We ran HSE06 hybrid DFT on Cu2Ge (copper germanide) [Fm-3m] and found that its formation energy is 0.16 eV/atom.
We ran PET-MAD-S 1.6 (machine-learned potential) on Zn3CdSSeTe2 [Cm] and found that its formation energy is -0.71 eV/atom.
When LiSrCuCl3F3 [P1] is calculated with DFT (PBEsol) (remark: not the ground state; doubtful), the formation energy is -1.99 eV/atom.
When CsNbO3 [P4mm] is calculated with MS2 (remark: doubtful: it includes the strain energy of another functional's geometry), the formation energy is -2.51 eV/atom.
When AsBi4P [Cm] is calculated with r2SCAN+D3(BJ), the formation energy is 0.09 eV/atom.
When the Au-Pt compound Au5Pt3 [P4/mmm] is calculated with r2SCAN meta-GGA, the formation energy is 0.04 eV/atom.
We ran mBEEF on HgGa2Se2 (mercury gallium selenide) [R-3m] and found that its formation energy is -0.48 eV/atom.
When BaLaAl2Ge2 [P-3m1] is calculated with PET-OMat-S (machine-learned potential), the formation energy is -0.58 eV/atom.
We ran DFT (PBEsol) on Ti2WB6 (titanium tungsten boride) [R-3m] and found that its formation energy is -0.87 eV/atom.
When SnGeN2 [I-42d] is calculated with DFT (PBEsol), the formation energy is 0.24 eV/atom.
When SrAg2S2 (strontium silver sulfide) [I4_1/amd] is calculated with HSE06 hybrid DFT, the formation energy is -1.01 eV/atom.
When Cs2NaZnF6 (cesium sodium zinc fluoride) [Fm-3m] is calculated with WC, the formation energy is -2.38 eV/atom.
We ran MACE-MPA-0 (machine-learned potential) on SrMg2P2O8 [R-3] and found that its formation energy is -2.86 eV/atom.
When NbPt2S5Se [P3m1] is calculated with HSE06+D3(BJ), the formation energy is -0.70 eV/atom.
We ran r2SCAN+rVV10 on the Sc-Pd-Cu compound Sc2PdCu [P4/mmm] and found that its formation energy is -0.60 eV/atom.
We ran DFT-LDA on MnSnTaS6 (manganese tin tantalum sulfide) [P3m1] and found that its formation energy is -0.72 eV/atom.